| Crystal | Symmetry | System | Functional | Remark | Result |
|---|---|---|---|---|---|
| sinoite (disilicon dinitride oxide) | - | complex formed by a vacant silicon site and a vacant nitrogen site, charge +1, spin 1, about C1 symmetry, nucleus: N with 2 Si at 1.72 Å, with the most spin | r2SCAN on HSE06 geometries | - | e²Qq/h (¹⁴N) 5.24 MHz; net unpaired spin inside the atomic Voronoi polyhedron 0.837 electrons |
| h-BN | P63/mmc | vacancy of N next to interstitial H, at the measured lattice, charge -1, spin 1/2, about Cs symmetry, nucleus: N with 3 B at 1.45 to 1.58 Å, 1.58 Å from the atom with the most spin, mean of 2 alike | r2SCAN on HSE06 geometries | - | e²Qq/h (¹⁴N) 0.79 MHz; net unpaired spin inside the atomic Voronoi polyhedron 0.003 electrons |
| aluminum nitride (AlN) | - | complex formed by a vacant nitrogen site and a vacant aluminum site, charge +1, spin 1/2, about C1 symmetry, nucleus: N with 4 Al at 1.88 to 1.90 Å, 2.91 Å from the atom with the most spin, the lower in isotropic coupling's size of 2 such | r2SCAN on HSE06 geometries | - | e²Qq/h (¹⁴N) -0.09 MHz; net unpaired spin inside the atomic Voronoi polyhedron 0.033 electrons |
| beta-silicon nitride | - | interstitial titanium, charge +1, spin 3/2, about S6 symmetry, nucleus: N with 3 Si at 1.71 to 1.73 Å, 4.46 Å from the atom with the most spin, mean of 6 alike | r2SCAN on HSE06 geometries | - | e²Qq/h (¹⁴N) -2.36 MHz; net unpaired spin inside the atomic Voronoi polyhedron 0.003 electrons |
| wurtzite GaN | P63mc | interstitial Co, charge +2, spin 3/2, about C3v symmetry, nucleus: N with 4 Ga at 2.00 to 2.09 Å and 1 Co at 2.04 Å, 2.04 Å from the atom with the most spin, mean of 3 alike | DD-PBE0 on HSE06 geometries | the sign means little, as η is near 1 | e²Qq/h (¹⁴N) -0.54 MHz |
| alpha-Al2O3 | R-3c | N on O's site next to N on O's site, charge -1, spin 1/2, about C1 symmetry, nucleus: N with 4 Al at 1.84 to 1.99 Å, part of the defect, 2.61 Å from the atom with the most spin | r2SCAN on HSE06 geometries | - | e²Qq/h (¹⁴N) 2.36 MHz; net unpaired spin inside the atomic Voronoi polyhedron 0.269 electrons |
| monoclinic HfO2 | P21/c | F on O's site next to interstitial N, charge +1, spin 1/2, on the O site with 3 Hf at a mean 2.08 Å, about C1 symmetry, nucleus: N with 1 O at 1.39 Å and 4 Hf at 2.20 to 2.92 Å, part of the defect and with the most spin | r2SCAN on HSE06 geometries | this charge is never the stable one | e²Qq/h (¹⁴N) -6.05 MHz; net unpaired spin inside the atomic Voronoi polyhedron 0.712 electrons |